crystal; case; functional; remark; result
hexagonal GaN (P63mc) with Cl substituting for 6.25% of the N atoms (2.7×10²¹ cm⁻³); without spin-orbit coupling, periodic arrangement of neutral dopant atoms, undoped bulk r2SCAN cell dimensions; HSE06 on r²SCAN geometries; "not checked against measurements; the structure may be peculiar to so small a cell"; "change in VBM energy due to doping, with the host atom cores as reference -0.185 eV; unfolded weight at the valence band edge Ev 93 %; projection of the VBM state onto Cl 2.4 %"
Fd-3m Si with [O_Si] = 1.5×10²¹ cm⁻³ (3.12% of lattice sites); ordered neutral dopants, lattice constants fixed at pristine r2SCAN values, dopant site symmetry mm2, SOC neglected; LAK on r²SCAN geometries; "not checked against measurements; the host is distorted throughout the cell"; "change in VBM energy due to doping, with the host atom cores as reference -0.122 eV; unfolded weight at the valence band edge Ev 72 %; projection of the VBM state onto O 2.0 %; conduction-band shift ΔEc relative to the undoped crystal, aligned at the host cores 0.019 eV; unfolded spectral weight of the conduction band minimum 88 %; O contribution to the conduction band minimum 1.7 %"
In2O3 (Ia-3) with Br on 4.17% of the O sites (1.9×10²¹ cm⁻³); periodic array of neutral dopants, at the undoped r2SCAN lattice, no spin-orbit coupling; TASK on r²SCAN geometries; not checked against measurements; "change in VBM energy due to doping, with the host atom cores as reference -0.049 eV; unfolded weight at the valence band edge Ev 92 %; projection of the VBM state onto Br 2.0 %; conduction-band shift ΔEc relative to the undoped crystal, aligned at the host cores -0.107 eV; unfolded spectral weight of the conduction band minimum 95 %; Br contribution to the conduction band minimum 1.8 %"
2H-MoS₂ (space group P63/mmc) with I replacing 2.08% of the S atoms (7.7×10²⁰ cm⁻³); layered bulk, periodic dopants (q = 0), undoped r2SCAN+rVV10 cell, w/o SOC; HSE06 on r²SCAN+rVV10 geometries; "not checked against measurements; its carriers are neither clearly free nor bound"; "change in VBM energy due to doping, with the host atom cores as reference -0.010 eV; unfolded weight at the valence band edge Ev 98 %; projection of the VBM state onto I 0.2 %; conduction-band shift ΔEc relative to the undoped crystal, aligned at the host cores -0.100 eV; unfolded spectral weight of the conduction band minimum 80 %; I contribution to the conduction band minimum 2.1 %"
c-Ge (Fd-3m) containing 1.4×10²¹ V atoms per cm³ on lattice sites (3.12 at.%); periodically repeated neutral dopants, lattice constants fixed at the undoped r2SCAN values, no SOC, L-point conduction band edge; HSE06 on r²SCAN geometries; not checked against measurements; "change in VBM energy due to doping, with the host atom cores as reference -0.163 eV; unfolded weight at the valence band edge Ev 74 %; projection of the VBM state onto V 14 %; conduction-band shift ΔEc relative to the undoped crystal, aligned at the host cores 0.128 eV; unfolded spectral weight of the conduction band minimum 76 %; V contribution to the conduction band minimum 3.0 %"
InGaZnO₄ (space group R3m) doped with 3.1×10²¹ cm⁻³ Sb on 25% of the Ga sites; periodically doped crystal, Ga and Zn segregated by layer, neutral dopants in a Cs configuration, cell held at the pristine r2SCAN size and shape, no spin-orbit interaction; r2SCAN; not checked against measurements; "change in VBM energy due to doping, with the host atom cores as reference -0.032 eV; unfolded weight at the valence band edge Ev 79 %; projection of the VBM state onto Sb 2.0 %; conduction-band shift ΔEc relative to the undoped crystal, aligned at the host cores 0.929 eV; unfolded spectral weight of the conduction band minimum 63 %; Sb contribution to the conduction band minimum 9.6 %"
Ti-doped 4H-SiC (P6₃mc, 1.3×10²¹ cm⁻³, 2.78% of C sites substituted); ordered neutral k-site dopants, 4 Si neighbors, undoped-host lattice (r2SCAN), site sym. m, w/o SOC; HSE06 on r²SCAN geometries; not checked against measurements; "change in VBM energy due to doping, with the host atom cores as reference -0.156 eV; unfolded weight at the valence band edge Ev 82 %; projection of the VBM state onto Ti 2.0 %; conduction-band shift ΔEc relative to the undoped crystal, aligned at the host cores -0.010 eV; unfolded spectral weight of the conduction band minimum 55 %; Ti contribution to the conduction band minimum 23 %"
F-43m 3C-SiC with Mg impurities filling 3.12% of the C sites (N_Mg = 1.5×10²¹ cm⁻³); periodic dopant array, charge state q = 0, cell fixed to the undoped r2SCAN lattice, local symmetry 3m, no SOC; r2SCAN; "not checked against measurements; another form is close in energy, and other methods may prefer it"; "change in VBM energy due to doping, with the host atom cores as reference -0.180 eV; unfolded weight at the valence band edge Ev 78 %; projection of the VBM state onto Mg 0.3 %"
O-doped AlSb (F-43m, 5.4×10²⁰ cm⁻³, 3.12% of Sb sites substituted); periodic neutral dopants, r2SCAN+rVV10 lattice of the undoped material, dopant site symmetry 3m, SOC not included; r2SCAN; not checked against measurements; "change in VBM energy due to doping, with the host atom cores as reference -0.027 eV; unfolded weight at the valence band edge Ev 73 %; projection of the VBM state onto O 0.7 %; minority-spin VBM minus majority-spin VBM -0.012 eV; conduction-band shift ΔEc relative to the undoped crystal, aligned at the host cores 0.015 eV; unfolded spectral weight of the conduction band minimum 79 %"
2H-WS₂ (space group P63/mmc) with Te replacing 1% of the S atoms (3.7×10²⁰ cm⁻³); layered bulk, periodic dopants (q = 0), undoped r2SCAN+rVV10 cell, w/o SOC; r²SCAN on r²SCAN+rVV10 geometries; not checked against measurements; "change in VBM energy due to doping, with the host atom cores as reference 0.002 eV; unfolded weight at the valence band edge Ev 100 %; projection of the VBM state onto Te 0.3 %; conduction-band shift ΔEc relative to the undoped crystal, aligned at the host cores -0.015 eV; unfolded spectral weight of the conduction band minimum 98 %; Te contribution to the conduction band minimum 0.8 %"
ZnTe (F-43m) with N on 3.12% of the Te sites (5.6×10²⁰ cm⁻³); periodic array of neutral dopants, at the undoped r2SCAN+rVV10 lattice, no spin-orbit coupling; r2SCAN; not checked against measurements; "change in VBM energy due to doping, with the host atom cores as reference -0.009 eV; unfolded weight at the valence band edge Ev 94 %; projection of the VBM state onto N 1.3 %; conduction-band shift ΔEc relative to the undoped crystal, aligned at the host cores -0.458 eV; unfolded spectral weight of the conduction band minimum 58 %; N contribution to the conduction band minimum 5.0 %"
Te-doped InSb (F-43m, 4.5×10²⁰ cm⁻³, 3.12% of Sb sites substituted); ordered doping with neutral centers, lattice parameters constrained to undoped r2SCAN+rVV10 values, excluding spin-orbit coupling; LAK on r²SCAN geometries; not checked against measurements; "change in VBM energy due to doping, with the host atom cores as reference -0.060 eV; unfolded weight at the valence band edge Ev 99 %; projection of the VBM state onto Te 1.5 %; conduction-band shift ΔEc relative to the undoped crystal, aligned at the host cores -0.069 eV; unfolded spectral weight of the conduction band minimum 99 %; Te contribution to the conduction band minimum 1.5 %"
2H-MoS₂ (space group P63/mmc) with Os replacing 4.17% of the Mo atoms (7.7×10²⁰ cm⁻³); no SOC, bulk layered, periodic neutral dopants at the undoped r2SCAN+rVV10 lattice constants, mm2 site; r²SCAN on r²SCAN+rVV10 geometries; not checked against measurements; "change in VBM energy due to doping, with the host atom cores as reference -0.074 eV; unfolded weight at the valence band edge Ev 86 %; projection of the VBM state onto Os 7.1 %; conduction-band shift ΔEc relative to the undoped crystal, aligned at the host cores -0.021 eV; unfolded spectral weight of the conduction band minimum 70 %; Os contribution to the conduction band minimum 1.5 %"
AlAs:Mg (F-43m, [Mg] = 1.4×10²¹ cm⁻³, 6.25% of the Al sublattice); without spin-orbit coupling, periodic arrangement of neutral dopant atoms, undoped bulk r2SCAN cell dimensions; TASK on r²SCAN geometries; not checked against measurements; "change in VBM energy due to doping, with the host atom cores as reference 0.111 eV; unfolded weight at the valence band edge Ev 93 %; projection of the VBM state onto Mg 0.9 %; conduction-band shift ΔEc relative to the undoped crystal, aligned at the host cores 0.094 eV; unfolded spectral weight of the conduction band minimum 98 %; Mg contribution to the conduction band minimum 0.9 %"
AlP:S (F-43m, [S] = 1.5×10²¹ cm⁻³, 6.25% of the P sublattice); without spin-orbit coupling, periodic arrangement of neutral dopant atoms, undoped bulk r2SCAN cell dimensions; LAK on r²SCAN geometries; not checked against measurements; "change in VBM energy due to doping, with the host atom cores as reference -0.112 eV; unfolded weight at the valence band edge Ev 95 %; projection of the VBM state onto S 1.6 %; conduction-band shift ΔEc relative to the undoped crystal, aligned at the host cores -0.062 eV; unfolded spectral weight of the conduction band minimum 99 %; S contribution to the conduction band minimum 3.7 %"
anatase TiO2 (I41/amd) with Sb on 1.56% of the Ti sites (4.6×10²⁰ cm⁻³); periodic array of neutral dopants, at the undoped r2SCAN lattice, no spin-orbit coupling; LAK on r²SCAN geometries; not checked against measurements; "change in VBM energy due to doping, with the host atom cores as reference -0.029 eV; unfolded weight at the valence band edge Ev 99 %; projection of the VBM state onto Sb 0.1 %; conduction-band shift ΔEc relative to the undoped crystal, aligned at the host cores 0.027 eV; unfolded spectral weight of the conduction band minimum 98 %; Sb contribution to the conduction band minimum 0.0 %"